Simulation summary

RPBE//rev-vdW-DF2 predicts that the overall ALD reaction MoBr₄(g) + 2 BH₃(g) → Mo(s) + 2 BHBr₂(g) + 2 H₂(g) (remark: this method missed its lab check, putting depositions too far uphill) has a reaction energy (electronic) of -1.81 eV, a Gibbs free energy of reaction at 200 °C and 1 bar partial pressure of each gas of -2.32 eV, a Gibbs free energy of reaction at 300 °C and 1 bar partial pressure of each gas of -2.40 eV and a Gibbs free energy of reaction at 400 °C and 1 bar partial pressure of each gas of -2.49 eV.

optB88-vdW//rev-vdW-DF2 predicts that the reaction RuOF4(g) + 3 CH3OH(g) → Ru(s) + 2 CF2O(g) + CO2(g) + 6 H2(g) (remark: this method missed its lab check, putting depositions too far uphill) has a reaction energy (electronic) of -0.58 eV, a Gibbs free energy of reaction at 200 °C and 1 bar partial pressure of each gas of -4.37 eV, a Gibbs free energy of reaction at 300 °C and 1 bar partial pressure of each gas of -4.92 eV and a Gibbs free energy of reaction at 400 °C and 1 bar partial pressure of each gas of -5.49 eV.